Simulation summary

| Formula | Case | Theory | Remark | Result |
|---|---|---|---|---|
| an isolated pair of neutral Sr and Ir atoms | lowest electronic state found, head-on collision, by centre-of-mass energy | scalar-relativistic Hartree-Fock | not checked against measurements; lacks spin-orbit coupling, which matters here | distance of closest approach r0 at E = 3 eV 2.014 Å; distance of closest approach r0 at E = 10 eV 1.681 Å; distance of closest approach r0 at E = 30 eV 1.443 Å; distance of closest approach r0 at E = 100 eV 1.182 Å |
| interstitial H in amorphous In-Ga-O with an In/Ga atomic ratio of 1/2 | over 32 sampled electron-trap-capable sites, EC − EF = 0 eV | DD-PBE0 | a learned potential made the glass | proportion of sites with equilibrium charge state +1 75 %; proportion of sites with equilibrium charge state -1 25 % |
| Si–O bond cleavage by aqueous OH⁻ in the low-k organosilicate cluster model Si(OSiH3)(CH3)2-OSiH3 | associative attack at 1 molar etchant, with 3 more water molecules included explicitly | ωB97M-V/C-PCM//B3LYP-D4 | this method missed its lab check | Gibbs energy of activation at 25 °C taken as the largest increase from the reactants or any preceding minimum 60.7 kJ/mol; log₁₀(k_TST/s⁻¹) per bond (25 °C, [etchant] = 1 M) 2.2 |
| a-SiO2 terminated by OH at an areal density of 4.1 nm⁻² | band of the O-H stretch of weakly hydrogen-bonded OH bonded to Si (one mode per cell), cell area 1.5 nm² | DFT-PBEsol | not checked against measurements; one small patch, and a learned potential made the glass | infrared intensity I⊥ (per cell, field perpendicular to the surface plane) 8.3 km/mol |